Task: estimate the optB86b-vdW on r2SCAN geometries result for vacancy-mediated migration of cobalt in MoP (P-6m2) (on Mo's site, paired with a vacancy of Mo) (remark: not checked against measurements; activation energies built on it missed their lab check).
Answer: migration barrier (within the (001) plane) 3.73 eV, upper bound on the migration barrier (in all three dimensions) 4.54 eV and top of the highest hop in which the guest moves (above the lowest guest-vacancy pair) 1.18 eV

Task: estimate the PBEsol on r2SCAN geometries result for vacancy-mediated migration of cobalt in NbN (P-6m2) (on N's site, paired with a vacancy of N) (remark: not checked against measurements; a lower path may be missing; activation energies built on it missed their lab check).
Answer: migration barrier (within the (001) plane) 2.87 eV and top of the highest hop in which the guest moves (above the lowest guest-vacancy pair) 0.42 eV

Q: What does RPBE give for diffusion of the Al vacancy along the Σ7 (321)[-111] symmetric tilt grain boundary in CsCl-type NiAl (remark: not checked against measurements)?
A: The migration barrier (along [-111]) is 1.22 eV, the migration barrier (along [1-45]) is 1.22 eV, the migration barrier in the easiest direction minus the bulk's is -0.43 eV and the migration barrier in the easiest direction minus the bulk's, plus the segregation energy is -0.86 eV.

Task: estimate the DFT-r2SCAN result for iridium-vacancy-assisted migration of iridium-site germanium in fcc Ir (Fm-3m) (path: the lowest for long-range travel).
Answer: migration barrier 2.17 eV

Task: estimate the DFT-PBEsol result for C migration by the interstitial mechanism in wurtzite BeO (P63mc) (path: the lowest for long-range travel, charge -2) (remark: not checked against measurements).
Answer: migration barrier 1.51 eV

Q: What does DFT-PBEsol give for complex of one La atom on an Si site and one Si vacancy in LaSi2 (I41/amd) (remark: the same calculation in r2SCAN missed its lab check on diffusion in compounds)?
A: The migration barrier (in the basal plane) is 2.66 eV, the activation energy of diffusion, formation plus migration (in the basal plane, stoichiometric crystal at 300 °C) is 7.24 eV, the migration barrier counted from the lowest metastable state on its path (in the basal plane) is 1.80 eV, the migration barrier (along c) is 2.66 eV, the activation energy of diffusion, formation plus migration (along c, stoichiometric crystal at 300 °C) is 7.24 eV and the migration barrier counted from the lowest metastable state on its path (along c) is 1.80 eV.

Task: estimate the DFT-r2SCAN result for atomic Al(ads) on the Al-terminated (100) plane of CsCl-type OsAl (ideal cut, lowest-energy termination) (remark: this method missed its lab check on pure metals' adatoms; uses lower magnetic states in which it wasn't relaxed).
Answer: migration barrier 0.46 eV and activation energy of diffusion, formation plus migration (stoichiometric crystal at 300 °C) 2.06 eV

Task: estimate the DFT-PBEsol result for diffusion of the interstitial H along the Σ5 (210)[001] symmetric tilt grain boundary in L12 Al3Sc (remark: not checked against measurements).
Answer: migration barrier (along [001]) 0.43 eV, migration barrier (along [1-20]) 0.54 eV, migration barrier in the easiest direction minus the bulk's 0.23 eV and migration barrier in the easiest direction minus the bulk's, plus the segregation energy -0.22 eV

Q: What does PBEsol on r2SCAN geometries give for migration of the nickel interstitial in Nb2N (P-31m) (remark: not checked against measurements)?
A: The migration barrier (within the (001) plane) is 1.52 eV, the migration barrier (in all three dimensions) is 2.61 eV and the solution energy at the highest saddle (against bulk Ni) is 4.63 eV.

Q: What does RPBE give for a self-adsorbed W atom on the (110) plane of body-centred cubic W (in a larger cell of 126 sites, ideal cut) (remark: the same calculation in r2SCAN missed its lab check)?
A: The migration barrier (along [001]) is 0.89 eV and the migration barrier (across [001]) is 0.89 eV.

Q: What does RPBE give for diffusion of the W self-interstitial in bulk C11b WSi2 (remark: not checked against measurements; a path might leave an antisite behind)?
A: The migration barrier is 1.55 eV.

Q: What does RPBE on r2SCAN geometries give for Cu migration by the vacancy mechanism in IrO2 (P42/mnm) (on Ir's site, paired with a vacancy of Ir) (remark: not checked against measurements; a structure wasn't relaxed in its final electronic state; activation energies built on it missed their lab check)?
A: The migration barrier (along [001]) is 4.00 eV, the upper bound on the migration barrier (in all three dimensions) is 4.08 eV and the top of the highest hop in which the guest moves (above the lowest guest-vacancy pair) is 1.69 eV.